First-principles data

compound & symmetry & case & method & result \\
\hline
Ta6MoRh & Cmmm & - & HISS & density of states within about 0.2 eV of the Fermi level 0.590 states/eV per atom \\
tetragonal Ag4SnSb & P4/mmm & biaxially strained by +1.5% in the (110) plane & AM05 & density of states within about 0.2 eV of the Fermi level 0.337 states/eV per atom; mean in-plane stress, positive in tension 1.846 GPa \\